First-principles data

At the RPA@r2SCAN level, CuNiCoW (Pmmm) (remark: doubtful: it includes the strain energy of another functional's geometry) shows an enthalpy of formation of 0.32 eV per atom.

According to SevenNet-l3i5+D3(BJ) (machine-learned potential), AlSiO₃ (P3̄1m) has an enthalpy of formation of -2.69 eV per atom.

According to PBEsol, ZrNbCN (P4/mmm) has an enthalpy of formation of -1.25 eV per atom.

According to PET-OMat-S (machine-learned potential), ZrSeTe (P1) (remark: doubtful: it includes the strain energy of another functional's geometry) has an enthalpy of formation of -1.12 eV per atom.

At the SOGGA level, Ni₃PdZr₃P₄ (Pm) shows an enthalpy of formation of -1.09 eV per atom.

At the PET-OMAD-S (machine-learned potential) level, Mo₃ReSSe₇ (Pm) (remark: doubtful: it includes the strain energy of another functional's geometry) shows an enthalpy of formation of -0.61 eV per atom.

According to r2SCAN, Ni₃CuSr₂P₄ (P4̄m2) has an enthalpy of formation of -0.78 eV per atom.

At the HSE06 level, Al₅W₂Ti (P4/mmm) shows an enthalpy of formation of -0.19 eV per atom.

According to rVV10, CdSn₂S₃ (Cmmm) (Cmmm configuration) (remark: doubtful: it includes the strain energy of another functional's geometry) has an enthalpy of formation of -0.58 eV per atom.

At the MACE-MPA-0 (machine-learned potential) level, ZnCa₂Ge₂O₇ (P4̄2₁m) shows an enthalpy of formation of -2.32 eV per atom.

At the LDA level, TaS2 (R-3m) (remark: doubtful: it includes the strain energy of another functional's geometry) shows an enthalpy of formation of -1.16 eV per atom. Experiment gives TaS2 (hexagonal) a formation enthalpy of -354 kJ/mol (298 K).

At the PBEsol+D3(BJ) level, AlHg₂AgSe₄ (I4̄2m) (remark: doubtful: it includes the strain energy of another functional's geometry) shows an enthalpy of formation of -0.30 eV per atom.

At the HSE06 level, TaRbCl₆ (R3̄m) shows an enthalpy of formation of -1.65 eV per atom. Experiment gives TaRbCl6 (phase not stated) a formation enthalpy of -1363.9 kJ/mol, or -1.767 eV/atom (single crystal, 298 K).

According to PET-OMat-S (machine-learned potential), NiPd₂TiGe₂ (P4̄m2) has an enthalpy of formation of -0.38 eV per atom.

According to rev-vdW-DF2, InAlTe₃ (R3m) has an enthalpy of formation of -0.34 eV per atom.

According to PET-OMat-S (machine-learned potential), Cu₅Co₂ (R3̄m) has an enthalpy of formation of 0.04 eV per atom.

At the PBEsol level, TaCoNi2Al4 (P4/mmm) shows an enthalpy of formation of -0.43 eV per atom.

According to r2SCAN, Ni₅CuCo₆ (Immm) has an enthalpy of formation of 0.01 eV per atom.

According to HSE06, Pd₂PtMn (P4/mmm) (remark: doubtful: it includes the strain energy of another functional's geometry) has an enthalpy of formation of -0.52 eV per atom.

At the PET-MAD-S 1.6 (machine-learned potential) level, ordered Cd₀.₇₅Hg₀.₂₅S₀.₂₅Se₀.₇₅ (P3m1) shows an enthalpy of formation of -0.63 eV per atom.

According to r2SCAN, W₂ZnLu₂Pb₂O₁₂ (R3̄) (remark: doubtful: it includes the strain energy of another functional's geometry) has an enthalpy of formation of -2.46 eV per atom.

According to mBEEF, SnRh₆Hf (P4/mmm) has an enthalpy of formation of -0.59 eV per atom.

According to PBEsol, FeW₄ (I4/m) has an enthalpy of formation of 0.14 eV per atom.

At the RPA@PBEsol level, manganese tetraboride (MnB₄) (Immm) (remark: doubtful: it includes the strain energy of another functional's geometry) shows an enthalpy of formation of -0.22 eV per atom.

According to LDA, Zr2Ag2In3Sn (Fmmm) (remark: doubtful: it includes the strain energy of another functional's geometry) has an enthalpy of formation of -0.32 eV per atom.

According to PBEsol, GaCrVC (P3̄m1) has an enthalpy of formation of -0.40 eV per atom.

According to r2SCAN, Cd₄PbS₅ (I4/mmm) has an enthalpy of formation of -0.67 eV per atom.

According to PBEsol+D3, Na2MgGeS4 (I-42m) has an enthalpy of formation of -1.10 eV per atom.

At the vdW-DF-C09 level, Bi₂Zn₂Ba (P3̄m1) shows an enthalpy of formation of -0.29 eV per atom.

At the r2SCAN level, AuPd₄Ba₂P₃ (P4̄m2) shows an enthalpy of formation of -0.73 eV per atom.

At the SevenNet-0 (machine-learned potential) level, FeErC₂ (Amm2) shows an enthalpy of formation of -0.38 eV per atom.

At the LAK level, Sn₂CSi₅ (Cmm2) (remark: doubtful: it includes the strain energy of another functional's geometry) shows an enthalpy of formation of 0.41 eV per atom.